ZrGeSi4N8 in I-4; BEEF-vdW (remark: without LO-TO splitting); highest Γ-point phonon frequency: 915 cm⁻¹
Hf-Ni-Pt compound Hf6NiPt in Pm-3, No. 200; PET-OMat-S (machine-learned potential) (remark: without LO-TO splitting); highest Γ-point phonon frequency: 206 cm⁻¹
lanthanum iron germanide La3Fe2Ge4 in C2/m, No. 12; MACE-MPA-0 (machine-learned potential) (remark: without LO-TO splitting); highest Γ-point phonon frequency: 244 cm⁻¹
TiCoNi2Al4 in P4/mmm; PET-OMat-S (machine-learned potential) (remark: without LO-TO splitting); highest Γ-point phonon frequency: 379 cm⁻¹